DFT results

HSE06-D3(BJ)//r2SCAN+rVV10 predicts that the etch step (*Ge)2GeF2 + HF(g) → (*Ge)GeF3 + *GeH (HF breaking the Ge-Ge back bond; once the site has reacted with 1 HF) on hydrogen-terminated germanium (111) with one Ge-H bond per top-layer atom (simulation box with 1.25 nm² in-plane area) (remark: its k-points omit Γ, so the gap may be too wide) has a calculated pre-reaction bandgap of the thin slab with surface states of 1.89 eV, a highest occupied level of the slab relative to the vacuum level before reaction of -5.39 eV, a position of the slab's lowest empty level prior to reaction, with the vacuum level set to zero of -3.50 eV, a calculated gap between the highest occupied and lowest unoccupied levels of the thin slab at the TS, including surface states of 1.76 eV and a calculated thin-slab band gap including surface states with the products adsorbed of 1.86 eV.
transition-state theory on optB88-vdW//r2SCAN+rVV10 gives the reaction HfCp(NMe2)3 → C11H22HfN3* + H* (by C-H scission; HfCp(NMe2)3 = (cyclopentadienyl)tris(dimethylamido)hafnium) at a full inhibitor layer of CF3COOH (bound by CF3COOH → C2OF3* + O* + ½ H2; 3.4 per nm²) on bare W(110) (1.48 nm² cell, gas at 10 Pa) (remark: not checked against measurements; with estimated vibrations) a log10 of the fraction of impinging molecules that react at 250 °C of 0.0.
CCSD(T)//PBE0-D3(BJ) gives the gas-phase reaction AlHF2 → AlF2 + H (remark: not checked against measurements) a bond dissociation enthalpy at 298 K of 360.9 kJ mol⁻¹.
ωB97X-D3(BJ) gives gaseous Ru(Me-amd)2(CO)2 (name: dicarbonylbis(N,N'-dimethylacetamidinato)ruthenium) a Hirshfeld partial charge on ruthenium of 0.42 e, a Hirshfeld charge on each N,N'-dimethylacetamidinato ligand of -0.15 e and a Hirshfeld charge on each CO ligand of -0.06 e.
r2SCAN+rVV10 on rescaled r2SCAN geometries gives interstitial H in TiSi2 (Cmcm) (most stable site, H taken from H2 gas) (remark: not checked against measurements) a solution energy E_sol excluding zero-point energy of 1.10 eV and a heat of solution with the ZPE correction calculated in r2SCAN of 1.16 eV.
HISS gives O vacancy near the amorphous ZrO2/amorphous Al2O3 interface (1.1 Å deep in the a-Al2O3 layer measured from interface 2, bonded to 2 Al and 1 Zr) (remark: one site in one model; a metastable level in HSE06; the same calculation in HSE06 missed its lab check) a thermodynamic transition level ε(+1/0) relative to the valence band maximum of amorphous ZrO2 of 4.34 eV.
HSE06 on r2SCAN geometries gives an O atom (bonded to 2 In and 2 Zn; 3.32 Å from the defect) at an O vacancy (charge +2; the missing O was bonded to 2 In and 1 Zn; nearest metals Zn at 2.0 Å, In at 2.4 Å, In at 2.5 Å, In at 3.4 Å and In at 3.5 Å) in amorphous In-Ga-Zn oxide (In:Ga:Zn = 5:1:3) (remark: such values missed their lab check; a learned potential made the glass) a ¹⁷O quadrupole coupling constant (C_Q) of -2.49 MHz.
rev-vdW-DF2 gives the band of the Si-H stretch of SiH3 bonded to Si (one mode per cell) at the reacting site after the step Si2H6(g) → Si2H5* + H* (at an adatom and the nearest rest atom (bare Si and bare Si)) on clean Si(111)-2×2 with adatoms (computational cell 1.5 nm² in area) (remark: not checked against measurements; the product may have lower forms) an IR band intensity per simulation cell (electric field along the surface normal) of 12 km/mol.
r2SCAN with HSE06 band edges gives Cr_i in GaAl7N8 (Cm, monoclinic) (alloy with ordered site occupancies, growth conditions best suited to forming the defect, μ_Cr − μ_Cr(elemental) = -0.46 eV) (remark: a lower state may be missing; not checked against measurements) a defect formation energy ΔHD,q (q = +1, EF = EV) of 4.22 eV and a defect formation energy ΔHD,q (q = 0, EF = EV) of 8.36 eV.
DFT-r2SCAN predicts that C_i in beta-gallium oxide (C2/m, monoclinic) (μ_tot(q = -1) = 1 μB, μ_tot(q = -2) = 0 μB) has a ΔQ in the one-dimensional configuration coordinate diagram (-1/-2) of 1.92 amu^½ Å and a max. atomic displacement, -1/-2 of 0.12 Å.
HSE06-D3(BJ)//r2SCAN+rVV10 predicts that the reaction N-H* + AlCl3 → N-AlCl2* + HCl (first ligand exchange) on AlN(10-10) surface terminated by one NH2 per top-layer Al and one H per top-layer N (slab model with a 0.93 nm² lateral cell) (remark: not checked against measurements) has an E_ads of the unreacted molecule (negative = bound) of -2.68 eV, a net reaction energy including product desorption, from separated reactants to separated products of -1.19 eV, an E_rxn at the most stable site found (separated products vs. separated reactants) of -1.82 eV, a reaction energy ΔE, separated reactants → adsorbed products (before desorption) of -2.47 eV and an energy required to desorb the gaseous product of 1.27 eV.
LAK on r2SCAN geometries gives a Ga atom (bonded to 4 O; 2.72 Å from the defect) at interstitial H (charge -1; as a hydroxyl; nearest metals Ga at 2.5 Å, In at 2.6 Å, Ga at 2.7 Å, Ga at 3.0 Å and Ga at 3.1 Å) in In-Ga-O in the amorphous phase (In:Ga at. ratio 1:5) (remark: such values missed their lab check; a learned potential made the glass; metals trap two of the electrons, and in HSE06 such forms are almost never as stable as charge +1) a ⁷¹Ga quadrupolar coupling constant C_Q of 12.0 MHz.
optB86b-vdW gives a 180°-twisted heterobilayer of SnSe2 atop HfSe2 sliding from the stacking sequence AbC AcB to AbC BaC (bottom-up stacking notation, uppercase anions, strained into a commensurate 1×1 cell) (remark: not checked against measurements; sensitive to the choice of valence shells) an interlayer binding energy (in AbC AcB stacking) of 21.02 meV/Å², a sliding barrier (out of AbC AcB stacking) of 19.83 meV per unit cell, a sliding barrier per area (out of AbC AcB stacking) of 1.605 meV/Å², a sliding barrier (out of AbC BaC stacking) of 8.95 meV per unit cell and a peak interlayer shear stress (out of AbC AcB stacking) of 343 MPa.
DD-r2SCAN predicts that Ge on Zr's site in monoclinic ZrO2 (P21/c) (net spin 0 μB at charge 0 and 1 μB at charge -1) (remark: one charge is never the lowest (negative U); the host also self-traps holes; such values missed their lab check) has a free-to-bound emission linewidth at 0 K (hole capture in charge state -1) of 0.49 eV.
CCSD(T)//ωB97X-D3(BJ) predicts that the gas-phase dissociation SnO(OH) → Sn(OH) + O (remark: not checked against measurements) has a bond strength (BDE, 0 K) of 3.50 eV.
TASK on r2SCAN+rVV10 geometries predicts that the Al(111)/wz-Al0.67Sc0.33N(0001)/Al(111) heterostructure under short-circuit conditions (tFE = 10 cation layers, ordered alloy (minority-cation zigzag chains), Al (fcc) strained to the FE, abrupt interfaces, single domain) (remark: not checked against measurements; an electrode reconstructed) has a normal component of the electric field within the film (negative if directed against the polarisation) of 0.9 MV/cm.
r2SCAN-D4/SMD//B3LYP-D4 gives the aqueous-phase reaction of H3PO4 with SiH2(NH2)–NHSiH3 (hydrogen-rich nitride or polysilazane cluster model) that breaks the Si–N bond (1 M etchant, 3 more waters treated explicitly, associative channel, distinct from the lowest-lying path found) (remark: this method missed its lab check; ωB97M-V's Si-N barriers are far below those from measured etch rates) a maximum Gibbs energy rise from the reactants or any minimum to a later transition state at 25 °C of 29.7 kJ mol⁻¹.
HSE06 on r2SCAN geometries gives an O atom (bonded to 2 Ga and 2 Zn; 3.03 Å from the defect) at an O vacancy (charge 0; the missing O was bonded to 3 Ga; nearest metals Ga at 1.6 Å, Ga at 1.6 Å, Ga at 2.4 Å, Ga at 3.2 Å and Zn at 3.4 Å) in amorphous mixed oxide of indium, gallium and zinc in the atomic proportions 1:2:1 (remark: such values missed their lab check; a learned potential made the glass) a ¹⁷O quadrupole coupling constant (C_Q) of 2.94 MHz.
TASK predicts that V_Si near the HfO2/Si(001) interface (in Si, 8.5 Å from interface 1 (upper Si(001) face in contact with HfO2), site coordinated by 4 Si) (remark: one site in one model; the defect moves or rebonds away from this site; not converged with the cell's size; the same calculation in HSE06 missed its lab check) has an effective correlation energy U (negative for negative-U behavior), charge state 0 of 0.63 eV and an effective correlation energy U (negative for negative-U behavior), charge state -1 of 0.40 eV.
r2SCAN+rVV10 predicts that the reaction Mo(PhEt)(PhEt·H)* + H2 → Mo(PhEt·H)(H2)* + PhEt (with the co-reactant's H-H bond parted) on amorphous SiO2 with 4.1 OH per nm², carrying the product of O-H* + Mo(PhEt)2 → O-Mo(PhEt)(PhEt·H)* (1.45 nm² of surface per supercell) (remark: not checked against measurements; a structure isn't fully relaxed; one patch of a glass that a learned potential made; the precursor's own reaction is doubtful; the slab has a lower form) has a net reaction energy with reactants and products at infinite separation of 2.26 eV.
B2GP-PLYP-D3(BJ)//ωB97X-D3(BJ) gives the gas-phase dissociative electron attachment e⁻ + AlH(OSiMe3) → Al(OSiMe3) + H⁻ (remark: not checked against measurements) a 0 K thermochemical threshold energy of 0.90 eV.
LAK on r2SCAN geometries gives an O atom (bonded to 1 In and 3 Zn at 1.98 to 2.14 Å) in underdense amorphous InGaZnO4 of density 4.75 g/cm³ (defect-free quenched configuration #8) (remark: such values missed their lab check; a learned potential made the glass) a ¹⁷O quadrupole coupling constant (C_Q) of 3.16 MHz.
harmonic transition-state theory on optB88-vdW//rev-vdW-DF2 predicts that Al(N(CH3)2)2 → Al(N(CH3)2) + N(CH3)2 (all species adsorbed, Al3Sc(111), Al/Sc termination) (remark: the same calculation in rev-vdW-DF2 missed its lab check on barriers) has a 200 °C forward rate constant, log10(k/s⁻¹) of 6.2, a 300 °C forward rate constant, log10(k/s⁻¹) of 7.5, a 400 °C forward rate constant, log10(k/s⁻¹) of 8.5 and a log10 of the reverse rate constant in s⁻¹ at 300 °C, per site at unit coverages of 10.5.
unimolecular rate theory on CCSD(T)//PBE0-D3(BJ) gives gaseous [CH3][N]1[SiH]2[N]([CH3])[C]12[CH3] (at 10 Pa with 100 Pa N2 as the bath gas) (remark: the same calculation in ωB97M-V missed its lab check on main-group rates; faster routes may be missing) a log10 of the upper limit to the total single-step unimolecular decomposition rate in s⁻¹ at 100 °C of -19.9, a log10 of the upper limit to the total single-step unimolecular decomposition rate in s⁻¹ at 200 °C of -11.8, a log10 of the upper limit to the total single-step unimolecular decomposition rate in s⁻¹ at 300 °C of -6.5, a log10 of the upper limit to the total single-step unimolecular decomposition rate in s⁻¹ at 400 °C of -2.7 and a temperature giving an upper bound of 0.01 s⁻¹ on the total first-order rate constant for one-step unimolecular decomposition of 425 °C.